First-principles data

Hg substituting for Al at the Σ7 (321)[-111] symmetric tilt grain boundary in fcc Al, one Hg atom per 0.30 nm² of boundary, pulled along its normal at 0 K with the lateral lattice held, 52-site bicrystal 4.9 Å across at its narrowest with boundaries 14 Å apart | RPBE (remark: not checked against measurements) | last normal stress before it first gives way: 2.8 GPa